First-principles data

Compound; Case; Theory; Remark; Bader charge of the reacting O atom at the transition state [e]; Bader charge of the reacting H atom at the transition state [e]; Bader charge of the reacting Hf atom at the transition state [e]; Bader charge of the reacting N atom at the transition state [e]
amorphous HfO2 with 6.7 OH per nm²; "reaction O-H* + Hf(NMe2)4 → O-Hf(NMe2)3* + HNMe2 (Hf(NMe2)4 = tetrakis(dimethylamido)hafnium) at a full inhibitor layer of methanethiol (bound by MeSH + OH* → CH3S* + H2O; 3.3 per nm²), less one molecule per cell,, 1.19 nm² cell"; r2SCAN+rVV10; one patch of a glass that a learned potential made; -1.34; 0.57; 2.39; -1.25